Calculated properties

Task: estimate the r2SCAN+rVV10 result for a single Co adatom on Zr-substituted Ru(0001) (Zr in 1/4 of the top layer) (remark: the added element's arrangement is assumed).
Answer: distance to the nearest Ru atom (at the easiest hop's saddle) 2.26 Å, height above the clean surface's outermost atom (at the easiest hop's saddle) 1.66 Å, Bader charge (at the easiest hop's saddle) -0.03 e and magnitude of its Hirshfeld spin moment (at the easiest hop's saddle) 2.09 μB